Computed values

| compound | space group | theory | formation energy [eV per atom] |
|---|---|---|---|
| Ni2 O1 Ti4 | Fd-3m, cubic | r2SCAN+rVV10 | -1.18 |